Calculated properties

Task: estimate the RPBE//rev-vdW-DF2 result for the reaction H2* → 2 H* on Ru(0001) precovered with 1.9 dmbd per nm² (1.59 nm² cell, dmbd: 2,3-dimethylbutadiene) (remark: the clean surface's cell may differ in width).
Answer: energy of the transition state less that on the clean surface, both relative to the gas 0.11 eV

Task: estimate the RPBE//rev-vdW-DF2 result for the reaction CH3CH2I* → CH2CH2I* + H* on Mo(110) precovered with 2.7 CH2CHCH2 per nm² (1.12 nm² cell) (remark: the barrier may be too high, as the path starts above the reactants' lowest state; the clean surface's value is doubtful; the saddle is mainly another motion than the bond's breaking; further bonds break past the saddle).
Answer: energy of the transition state less that on the clean surface, both relative to the gas 0.80 eV